{"compound": "amorphous SiO2 with 4.1 OH per nm²", "system": "band of the O-H stretch of OH bonded to Si (one mode per cell) at the reacting site after the step O-H* + O-HfI3* → (O)2HfI2* + HI (earlier: HfI4 binds at O-H and loses I as HI), 1.5 nm² cell", "method": "r²SCAN+rVV10", "remark": "not checked against measurements; one small patch, and a learned potential made the glass; the product may have lower forms", "infrared intensity I_⊥ (per cell, field perpendicular to the surface plane) [km/mol]": 14}
{"compound": "β-Si3N4(0001) with 6.0 NH2 and 6.0 NH per nm²", "system": "band of the wag of NH2 bonded to Hf and Si (the lower in wavenumber of 2 such; one mode per cell) at the reacting site after the step N-H* + N-HfCl3* → (N)2HfCl2* + HCl (earlier: HfCl4 binds at N-H and loses Cl as HCl), 1.5 nm² cell", "method": "r²SCAN+rVV10", "remark": "not checked against measurements; the product may have lower forms; less sure, as it couples to atoms that were held", "infrared intensity I_⊥ (per cell, field perpendicular to the surface plane) [km/mol]": 8.6}
{"compound": "amorphous InGaZnO₄ with a surface OH density of 6.9 nm⁻²", "system": "band of the O-H stretch of OH bonded to Ga (one mode per cell) at the reacting site before the step O-H* + O-Si(SiCl3)Cl2* → (O)2Si(SiCl3)Cl* + HCl (earlier: Si2Cl6 binds at O-H and loses Cl as HCl; SiCl3 = trichlorosilyl), cell area 1.2 nm²", "method": "r²SCAN+rVV10", "remark": "not checked against measurements; one small patch, and a learned potential made the glass", "infrared intensity I_⊥ (per cell, field perpendicular to the surface plane) [km/mol]": 3.8}
{"compound": "Si(111) slab with H atoms on the remaining surface sites", "system": "band of the Si-Si stretch of SiH2 bonded to Cl and Si (mixed with the motion of the slab's own bonds; one mode per cell) at the reacting site after the step SiH2Cl2(g) → SiH2Cl* + Cl* (at two neighbouring top atoms (bare Si and bare Si)), cell area 1.2 nm²", "method": "DFT (PBEsol)", "remark": "not checked against measurements; the product may have lower forms; less sure, as it couples to atoms that were held", "infrared intensity I_⊥ (per cell, field perpendicular to the surface plane) [km/mol]": 0.4}